Relaxed structures from a DFT study of interstitial S at the 1/2⟨110⟩ 60° dislocation in Au (Fm-3m)

They can include metastable forms and reference structures, such as a clean host or a free molecule. Learned potentials proposed many of the starting structures, and made any amorphous part.

The defect in the dipole's cell (Au630S), relaxed in PBEsol with the first 426 atoms held:
631
Lattice="43.9403 0 -0.7218 1.2405 28.2963 0.7132 0 0 8.6613" pbc="T T T"
Au 25.762 1.048 -0.359
Au 20.598 1.246 -0.286
Au 27.482 3.318 -0.309
Au 22.343 3.484 -0.265
Au 42.462 10.467 -0.264
Au 29.203 5.614 -0.243
Au 34.266 5.583 -0.192
Au 24.117 5.735 -0.234
Au 30.933 7.942 -0.177
Au 25.957 8.037 -0.189
Au 40.888 8.031 -0.162
Au 37.557 10.347 -0.157
Au 39.33 5.637 -0.109
Au 35.922 7.942 -0.146
Au 32.637 10.303 -0.128
Au 27.719 10.375 -0.126
Au 29.42 12.727 -0.066
Au 24.541 12.894 -0.036
Au 26.217 15.231 0.034
Au 21.354 15.452 0.074
Au 27.898 17.572 0.098
Au 23.052 17.79 0.144
Au 24.841 20.127 0.2
Au 19.93 20.302 0.224
Au 26.924 22.434 0.218
Au 3.418 10.666 0.269
Au 21.758 22.606 0.272
Au 23.527 24.86 0.304
Au 25.272 27.098 0.326
Au 1.867 8.208 0.388
Au 20.11 27.293 0.397
Au 0.494 5.775 0.713
Au 4.097 3.591 0.917
Au 23.183 1.144 1.118
Au 7.662 1.351 1.085
Au 30.035 3.273 1.136
Au 18.012 1.334 1.193
Au 12.848 1.4 1.218
Au 24.919 3.391 1.15
Au 19.751 3.582 1.217
Au 31.735 5.588 1.218
Au 26.666 5.664 1.198
Au 21.545 5.822 1.233
Au 5.761 5.899 1.224
Au 43.357 8.107 1.224
Au 40.011 10.398 1.245
Au 9.334 3.659 1.262
Au 14.542 3.7 1.284
Au 16.305 5.97 1.303
Au 33.429 7.931 1.283
Au 28.44 7.978 1.257
Au 38.409 7.977 1.301
Au 23.492 8.119 1.263
Au 18.646 8.322 1.307
Au 30.175 10.324 1.317
Au 35.1 10.313 1.308
Au 25.274 10.454 1.323
Au 41.872 5.698 1.374
Au 11.007 5.981 1.366
Au 9.122 8.33 1.445
Au 13.89 8.419 1.369
Au 20.42 10.669 1.357
Au 15.572 10.831 1.417
Au 31.869 12.694 1.362
Au 26.977 12.796 1.392
Au 22.11 13.006 1.426
Au 10.721 10.801 1.496
Au 12.356 13.234 1.533
Au 17.24 13.196 1.471
Au 28.654 15.142 1.455
Au 23.786 15.341 1.499
Au 18.917 15.545 1.533
Au 5.866 10.718 1.619
Au 7.485 13.149 1.627
Au 9.132 15.587 1.625
Au 14.023 15.634 1.564
Au 25.477 17.678 1.568
Au 20.619 17.889 1.6
Au 10.79 18.008 1.618
Au 15.715 18.008 1.606
Au 27.253 20.022 1.619
Au 7.477 20.34 1.625
Au 12.456 20.394 1.639
Au 9.081 22.722 1.625
Au 7.237 27.334 1.633
Au 4.296 8.295 1.67
Au 4.246 15.476 1.737
Au 5.88 17.917 1.686
Au 22.399 20.224 1.661
Au 17.445 20.357 1.665
Au 24.326 22.521 1.693
Au 14.144 22.739 1.703
Au 19.211 22.674 1.725
Au 26.117 24.762 1.71
Au 10.732 25.063 1.705
Au 27.858 27.006 1.732
Au 0.971 10.565 1.813
Au 2.598 13.026 1.765
Au 20.953 24.951 1.775
Au 15.841 25.058 1.786
Au 22.688 27.201 1.808
Au 12.407 27.382 1.825
Au 17.54 27.356 1.858
Au 1.488 3.501 2.22
Au 3.093 5.848 2.314
Au 5.052 1.319 2.366
Au 25.762 1.048 2.528
Au 20.598 1.246 2.601
Au 10.262 1.38 2.627
Au 27.482 3.318 2.578
Au 22.343 3.484 2.622
Au 6.723 3.623 2.591
Au 29.203 5.614 2.644
Au 42.462 10.467 2.623
Au 15.429 1.388 2.66
Au 11.938 3.695 2.737
Au 17.148 3.66 2.698
Au 34.266 5.583 2.695
Au 24.117 5.735 2.653
Au 18.942 5.908 2.709
Au 30.933 7.942 2.711
Au 35.922 7.942 2.741
Au 25.957 8.037 2.698
Au 40.888 8.031 2.725
Au 21.054 8.219 2.725
Au 37.557 10.347 2.73
Au 39.33 5.637 2.779
Au 8.383 5.939 2.796
Au 13.651 5.997 2.784
Au 11.514 8.386 2.846
Au 16.263 8.397 2.781
Au 32.637 10.303 2.759
Au 27.719 10.375 2.761
Au 22.843 10.556 2.78
Au 17.998 10.77 2.828
Au 29.42 12.727 2.821
Au 13.146 10.839 2.897
Au 24.541 12.894 2.851
Au 19.678 13.114 2.891
Au 14.798 13.238 2.943
Au 26.217 15.231 2.922
Au 6.713 8.3 2.967
Au 8.297 10.752 2.992
Au 9.92 13.196 3.019
Au 21.354 15.452 2.961
Au 11.576 15.624 3.033
Au 16.472 15.608 2.99
Au 27.898 17.572 2.985
Au 23.052 17.79 3.031
Au 18.173 17.963 3.049
Au 6.548 22.679 3.028
Au 5.044 13.1 3.134
Au 6.69 15.538 3.118
Au 8.333 17.971 3.086
Au 13.252 18.023 3.052
Au 24.841 20.127 3.087
Au 19.93 20.302 3.111
Au 9.963 20.378 3.069
Au 14.952 20.387 3.098
Au 26.924 22.434 3.105
Au 11.613 22.74 3.112
Au 8.168 25.039 3.072
Au 3.418 10.666 3.156
Au 21.758 22.606 3.159
Au 16.676 22.719 3.165
Au 23.527 24.86 3.191
Au 18.393 25.019 3.232
Au 13.289 25.069 3.204
Au 25.272 27.098 3.213
Au 9.827 27.364 3.191
Au 1.867 8.208 3.275
Au 20.11 27.293 3.284
Au 14.975 27.384 3.3
Au 0.494 5.775 3.6
Au 4.097 3.591 3.804
Au 23.183 1.144 4.005
Au 7.662 1.351 3.972
Au 30.035 3.273 4.023
Au 24.919 3.391 4.037
Au 18.012 1.334 4.08
Au 12.848 1.4 4.105
Au 19.751 3.582 4.104
Au 9.334 3.659 4.149
Au 31.735 5.588 4.105
Au 26.666 5.664 4.085
Au 21.545 5.822 4.12
Au 5.761 5.899 4.111
Au 28.44 7.978 4.144
Au 43.357 8.107 4.111
Au 40.011 10.398 4.132
Au 14.542 3.7 4.171
Au 16.305 5.97 4.191
Au 33.429 7.931 4.17
Au 38.409 7.977 4.188
Au 23.492 8.119 4.15
Au 18.646 8.322 4.194
Au 30.175 10.324 4.204
Au 35.1 10.313 4.195
Au 25.274 10.454 4.21
Au 20.42 10.669 4.245
Au 31.869 12.694 4.249
Au 41.872 5.698 4.261
Au 11.007 5.981 4.253
Au 9.122 8.33 4.332
Au 13.89 8.419 4.257
Au 15.572 10.831 4.304
Au 26.977 12.796 4.279
Au 22.11 13.006 4.313
Au 28.654 15.142 4.342
Au 10.721 10.801 4.383
Au 12.356 13.234 4.42
Au 17.24 13.196 4.358
Au 23.786 15.341 4.386
Au 18.917 15.545 4.42
Au 5.866 10.718 4.506
Au 7.485 13.149 4.514
Au 9.132 15.587 4.512
Au 14.023 15.634 4.451
Au 25.477 17.678 4.455
Au 20.619 17.889 4.487
Au 10.79 18.008 4.505
Au 15.715 18.008 4.493
Au 27.253 20.022 4.506
Au 22.399 20.224 4.548
Au 7.477 20.34 4.512
Au 12.456 20.394 4.526
Au 9.081 22.722 4.512
Au 7.237 27.334 4.52
Au 4.296 8.295 4.557
Au 4.246 15.476 4.624
Au 5.88 17.917 4.573
Au 17.445 20.357 4.552
Au 24.326 22.521 4.58
Au 14.144 22.739 4.59
Au 19.211 22.674 4.612
Au 26.117 24.762 4.597
Au 10.732 25.063 4.592
Au 27.858 27.006 4.62
Au 0.971 10.565 4.7
Au 2.598 13.026 4.652
Au 20.953 24.951 4.662
Au 15.841 25.058 4.673
Au 22.688 27.201 4.695
Au 12.407 27.382 4.712
Au 17.54 27.356 4.746
Au 1.488 3.501 5.107
Au 3.093 5.848 5.201
Au 5.052 1.319 5.253
Au 25.762 1.048 5.415
Au 20.598 1.246 5.488
Au 10.262 1.38 5.514
Au 15.429 1.388 5.547
Au 27.482 3.318 5.465
Au 22.343 3.484 5.51
Au 6.723 3.623 5.478
Au 29.203 5.614 5.531
Au 24.117 5.735 5.54
Au 42.462 10.467 5.51
Au 11.938 3.695 5.624
Au 17.148 3.66 5.586
Au 34.266 5.583 5.582
Au 18.942 5.908 5.596
Au 30.933 7.942 5.598
Au 35.922 7.942 5.628
Au 25.957 8.037 5.586
Au 40.888 8.031 5.612
Au 21.054 8.219 5.612
Au 32.637 10.303 5.647
Au 37.557 10.347 5.617
Au 27.719 10.375 5.648
Au 39.33 5.637 5.666
Au 8.383 5.94 5.683
Au 13.651 5.997 5.671
Au 11.514 8.386 5.733
Au 16.263 8.397 5.668
Au 22.843 10.556 5.667
Au 17.998 10.77 5.715
Au 29.42 12.727 5.709
Au 24.541 12.894 5.738
Au 13.145 10.839 5.784
Au 19.678 13.114 5.778
Au 14.798 13.238 5.83
Au 26.217 15.231 5.809
Au 21.354 15.452 5.848
Au 6.713 8.3 5.855
Au 8.297 10.752 5.879
Au 9.92 13.196 5.906
Au 11.576 15.624 5.92
Au 16.472 15.608 5.877
Au 27.898 17.572 5.872
Au 23.052 17.79 5.918
Au 13.252 18.023 5.939
Au 18.173 17.963 5.936
Au 6.548 22.679 5.916
Au 3.418 10.666 6.043
Au 5.044 13.1 6.021
Au 6.69 15.538 6.005
Au 8.333 17.971 5.973
Au 24.841 20.127 5.974
Au 19.93 20.302 5.998
Au 9.963 20.378 5.956
Au 14.952 20.387 5.985
Au 26.924 22.434 5.992
Au 21.758 22.606 6.046
Au 11.613 22.74 5.999
Au 8.168 25.039 5.959
Au 16.676 22.719 6.052
Au 23.527 24.86 6.078
Au 18.393 25.019 6.119
Au 13.289 25.069 6.091
Au 25.272 27.098 6.1
Au 9.827 27.364 6.078
Au 1.867 8.208 6.162
Au 20.11 27.293 6.171
Au 14.975 27.384 6.187
Au 0.494 5.775 6.487
Au 4.097 3.591 6.692
Au 23.183 1.144 6.893
Au 7.662 1.351 6.859
Au 30.035 3.273 6.91
Au 24.919 3.391 6.925
Au 18.012 1.334 6.968
Au 12.848 1.4 6.992
Au 19.751 3.582 6.991
Au 9.334 3.659 7.037
Au 31.735 5.588 6.992
Au 26.666 5.664 6.973
Au 21.545 5.822 7.007
Au 5.761 5.899 6.998
Au 28.44 7.978 7.031
Au 23.492 8.119 7.038
Au 43.357 8.107 6.999
Au 40.011 10.398 7.019
Au 14.542 3.7 7.058
Au 41.872 5.698 7.149
Au 11.007 5.981 7.14
Au 16.305 5.97 7.078
Au 33.429 7.931 7.057
Au 38.409 7.977 7.075
Au 18.646 8.322 7.081
Au 13.89 8.419 7.144
Au 30.175 10.324 7.091
Au 35.1 10.313 7.083
Au 25.274 10.454 7.098
Au 20.42 10.669 7.131
Au 31.869 12.694 7.136
Au 9.122 8.33 7.219
Au 15.572 10.831 7.191
Au 26.977 12.796 7.167
Au 22.11 13.006 7.2
Au 17.24 13.196 7.245
Au 28.654 15.142 7.23
Au 10.721 10.801 7.27
Au 12.356 13.234 7.307
Au 23.786 15.341 7.274
Au 18.917 15.545 7.307
Au 14.023 15.634 7.338
Au 25.477 17.678 7.343
Au 4.296 8.295 7.444
Au 5.866 10.718 7.393
Au 7.485 13.149 7.402
Au 9.132 15.587 7.399
Au 20.619 17.889 7.374
Au 10.79 18.008 7.392
Au 15.715 18.008 7.38
Au 27.253 20.022 7.394
Au 22.399 20.224 7.435
Au 7.477 20.34 7.399
Au 12.456 20.394 7.413
Au 17.445 20.357 7.439
Au 9.081 22.722 7.399
Au 7.237 27.334 7.407
Au 2.598 13.026 7.539
Au 4.246 15.476 7.511
Au 5.88 17.917 7.461
Au 24.326 22.521 7.468
Au 14.144 22.739 7.477
Au 19.211 22.674 7.499
Au 26.117 24.762 7.485
Au 20.953 24.951 7.549
Au 10.732 25.063 7.479
Au 27.858 27.006 7.507
Au 0.971 10.565 7.586
Au 15.841 25.058 7.56
Au 22.688 27.201 7.582
Au 12.407 27.382 7.599
Au 17.54 27.356 7.633
Au 1.488 3.502 7.994
Au 5.052 1.319 8.14
Au 3.093 5.848 8.088
Au 10.262 1.38 8.401
Au 15.429 1.388 8.434
Au 6.723 3.623 8.365
Au 11.938 3.695 8.511
Au 17.148 3.66 8.472
Au 18.942 5.908 8.483
Au 21.054 8.219 8.499
Au 8.383 5.939 8.569
Au 13.651 5.997 8.558
Au 11.514 8.386 8.62
Au 16.263 8.397 8.555
Au 22.843 10.556 8.554
Au 17.998 10.77 8.602
Au 6.713 8.3 8.741
Au 13.146 10.839 8.671
Au 19.678 13.114 8.665
Au 14.798 13.238 8.717
Au 8.297 10.752 8.766
Au 9.92 13.196 8.793
Au 11.576 15.624 8.807
Au 16.472 15.608 8.764
Au 13.252 18.023 8.826
Au 18.173 17.963 8.823
Au 9.963 20.378 8.843
Au 6.548 22.679 8.802
Au 8.168 25.039 8.846
Au 5.044 13.1 8.908
Au 6.69 15.538 8.892
Au 8.333 17.971 8.86
Au 14.952 20.387 8.872
Au 11.613 22.74 8.886
Au 16.676 22.719 8.939
Au 18.393 25.019 9.006
Au 13.289 25.069 8.977
Au 9.827 27.364 8.965
Au 14.975 27.384 9.074
Au 30.904 0.961 -0.378
Au 32.595 3.261 -0.267
Au 44.1 12.916 -0.328
Au 36.057 0.941 -0.187
Au 39.208 12.759 -0.19
Au 40.861 15.179 -0.22
Au 37.706 3.28 -0.116
Au 34.315 12.688 -0.105
Au 35.973 15.088 -0.096
Au 37.603 17.492 -0.087
Au 41.227 1.081 -0.034
Au 42.843 3.424 -0.019
Au 31.09 15.091 -0.018
Au 32.744 17.477 0.019
Au 29.654 19.931 0.142
Au 34.428 19.894 0.054
Au 31.924 22.327 0.173
Au 33.866 24.639 0.171
Au 28.709 24.7 0.234
Au 35.604 26.939 0.309
Au 30.439 26.975 0.264
Au 39.222 24.849 0.556
S 38.846 22.502 0.743
Au 40.863 27.06 0.653
Au 2.464 1.252 0.806
Au 42.964 22.46 0.828
Au 44.438 24.849 0.759
Au 33.475 0.947 1.118
Au 28.326 0.992 1.062
Au 43.309 15.273 1.148
Au 41.621 19.972 1.148
Au 41.656 12.824 1.19
Au 35.153 3.253 1.254
Au 36.799 5.597 1.307
Au 36.76 12.714 1.305
Au 38.416 15.124 1.293
Au 40.051 17.537 1.276
Au 38.624 0.984 1.359
Au 40.263 3.338 1.377
Au 33.528 15.071 1.389
Au 35.165 17.464 1.413
Au 43.804 1.16 1.461
Au 30.321 17.499 1.507
Au 32.043 19.892 1.548
Au 36.789 19.883 1.456
Au 2.087 27.203 1.484
Au 34.435 22.322 1.642
Au 29.448 22.36 1.636
Au 4.045 22.621 1.571
Au 36.432 24.627 1.641
Au 5.616 24.993 1.562
Au 2.551 20.203 1.696
Au 31.283 24.668 1.652
Au 33.018 26.947 1.697
Au 0.992 17.748 1.808
Au 38.187 26.944 2.008
Au 41.841 24.752 2.145
Au 43.431 27.104 2.16
Au 40.586 22.278 2.44
Au 30.9 0.966 2.505
Au 44.041 20.109 2.49
Au 32.592 3.266 2.617
Au 44.1 12.917 2.558
Au 42.496 17.635 2.617
Au 36.049 0.938 2.703
Au 39.207 12.761 2.7
Au 40.863 15.184 2.666
Au 37.705 3.277 2.774
Au 34.315 12.689 2.782
Au 35.973 15.095 2.792
Au 37.604 17.506 2.8
Au 39.169 19.909 2.8
Au 41.199 1.051 2.852
Au 42.832 3.415 2.868
Au 31.09 15.088 2.869
Au 32.745 17.464 2.909
Au 29.651 19.925 3.027
Au 34.415 19.881 2.955
Au 37.343 22.363 3.028
Au 1.536 22.549 3.001
Au 3.065 24.929 2.96
Au 4.663 27.28 2.986
Au 5.009 20.276 3.093
Au 32.002 22.33 3.066
Au 33.859 24.649 3.091
Au 28.702 24.703 3.12
Au 30.434 26.983 3.149
Au 1.808 15.385 3.239
Au 3.436 17.841 3.181
Au 35.591 26.936 3.199
Au 39.199 24.588 3.467
Au 40.805 26.975 3.539
Au 44.446 24.853 3.645
Au 2.459 1.252 3.693
Au 42.991 22.462 3.752
Au 28.326 0.992 3.951
Au 33.468 0.963 4.002
Au 43.309 15.269 4.03
Au 35.152 3.259 4.14
Au 41.655 12.826 4.076
Au 41.607 20.006 4.064
Au 38.626 0.963 4.239
Au 36.799 5.6 4.193
Au 36.761 12.718 4.191
Au 38.416 15.137 4.179
Au 40.056 17.544 4.162
Au 43.793 1.156 4.345
Au 40.26 3.331 4.261
Au 33.532 15.073 4.278
Au 35.176 17.481 4.303
Au 36.791 19.962 4.335
Au 30.321 17.495 4.395
Au 32.033 19.882 4.431
Au 5.621 24.994 4.447
Au 2.081 27.203 4.37
Au 34.755 22.333 4.462
Au 29.448 22.359 4.507
Au 4.046 22.621 4.456
Au 36.507 24.647 4.532
Au 31.271 24.68 4.532
Au 2.552 20.202 4.576
Au 33.013 26.965 4.584
Au 0.999 17.741 4.688
Au 38.219 26.907 4.854
Au 41.839 24.737 5.04
Au 43.414 27.095 5.045
Au 40.273 22.424 5.124
Au 30.902 0.964 5.398
Au 44.1 12.916 5.446
Au 44.065 20.087 5.366
Au 32.593 3.263 5.509
Au 42.507 17.609 5.486
Au 36.054 0.949 5.573
Au 39.207 12.763 5.584
Au 40.863 15.178 5.554
Au 41.203 1.055 5.739
Au 37.707 3.279 5.653
Au 34.315 12.687 5.669
Au 35.972 15.096 5.677
Au 37.608 17.518 5.676
Au 39.193 19.961 5.669
Au 42.834 3.417 5.753
Au 31.09 15.087 5.757
Au 32.745 17.465 5.797
Au 34.412 19.875 5.82
Au 3.077 24.933 5.847
Au 29.65 19.928 5.915
Au 31.934 22.327 5.889
Au 37.431 22.363 5.864
Au 1.547 22.55 5.887
Au 33.867 24.663 5.933
Au 4.665 27.283 5.871
Au 5.005 20.277 5.98
Au 28.707 24.701 6.009
Au 30.436 26.98 6.041
Au 1.806 15.387 6.128
Au 3.434 17.842 6.07
Au 35.598 26.964 6.067
Au 39.156 24.634 6.366
Au 40.809 26.982 6.429
Au 44.45 24.855 6.527
Au 2.464 1.253 6.579
Au 43.017 22.446 6.57
Au 28.327 0.99 6.838
Au 33.478 0.95 6.896
Au 43.309 15.268 6.921
Au 41.658 19.912 6.901
Au 35.155 3.255 7.029
Au 41.655 12.821 6.964
Au 40.047 17.532 7.035
Au 38.632 0.992 7.121
Au 40.265 3.34 7.147
Au 36.799 5.598 7.079
Au 36.761 12.716 7.077
Au 38.413 15.129 7.065
Au 43.811 1.163 7.23
Au 33.53 15.07 7.165
Au 35.17 17.467 7.191
Au 36.811 19.88 7.178
Au 30.32 17.502 7.281
Au 32.038 19.9 7.319
Au 34.308 22.296 7.263
Au 4.043 22.622 7.342
Au 5.621 24.994 7.338
Au 2.088 27.207 7.253
Au 29.437 22.358 7.401
Au 31.286 24.665 7.419
Au 36.464 24.68 7.389
Au 2.554 20.202 7.472
Au 33.019 26.952 7.474
Au 0.994 17.745 7.583
Au 38.199 26.973 7.715
Au 40.611 22.291 7.82
Au 41.862 24.767 7.919
Au 43.444 27.113 7.929
Au 44.054 20.108 8.268
Au 42.497 17.611 8.392
Au 39.199 19.876 8.53
Au 36.598 22.248 8.612
Au 3.064 24.931 8.734
Au 1.544 22.551 8.785
Au 4.665 27.281 8.759
Au 5.01 20.277 8.868
Au 1.806 15.387 9.015
Au 3.434 17.842 8.957
